DFT results

Task: estimate the AM05 result for InNZn in P4/nmm.
Answer: density of states within about 0.4 eV of the Fermi energy 0.332 states/eV per atom

Q: What does HISS give for the Zn_Pt defect in L12 CrPt3 in Pm-3m (site fraction 1/24)?
A: The density of states within about 0.4 eV of the Fermi energy is 0.441 states/eV per atom, the DOS spin polarization near E_F is 5.17 %, the total spin magnetic moment of the cell is 30.83 μ_B and the highest spin moment of any atom is 3.487 μ_B.

Q: What does DFT (r2SCAN) give for Sc8CN3S3 in R-3m?
A: The density of states within about 0.4 eV of the Fermi energy is 0.344 states/eV per atom.

Task: estimate the DFT (r2SCAN) result for Fe8PtTi3 in P3m1 (remark: doubtful).
Answer: density of states within about 0.4 eV of the Fermi energy 0.745 states/eV per atom, DOS spin polarization near E_F -35.57 % and highest spin moment of any atom 2.658 μ_B